First-principles data

r2SCAN meta-GGA run on CdIn3Mg4 in P4/mmm finished: volume = 22 Å³ per atom